First-principles data

CdZrF6 in R-3, non-spin-polarized
functional: r2SCAN+rVV10
formation energy: -3.45 eV/atom

Nb7Al9 in P4/mmm
functional: DFT-r2SCAN
volume: 16.5 Å³/atom

Nb8Ni2PdSb4 in I-42m, argon interstitial (Ar_i)
functional: DFT-r2SCAN
remark: with the framework broken
binding energy of one added Ar atom: -6.45 eV

Sc2S3 in Fddd, Mg on Sc's site
functional: derived from HSE06, and from the study of a defect (r2SCAN, against HSE06's band edges, with one trapped carrier's self-interaction removed)
distance of the dopant's acceptor level from the nearer band edge: 0.20 eV

GePN3 in P21
functional: DFT-r2SCAN
electronic permittivity by r2SCAN: 4.36

LaRhSb in Pnma
functional: DFT-r2SCAN
net magnetic moment: 0.00 μB/atom

PbSnTe2 in R-3m
functional: r2SCAN+rVV10
volume: 33.1 Å³/atom

Nb2F5 in Im-3m
functional: r2SCAN+rVV10
density: 5.16 g/cm³
energy above competing phases: -142 meV/atom
cohesive energy: 5.58 eV/atom
measured: density 4.91 g/cm³ (cubic)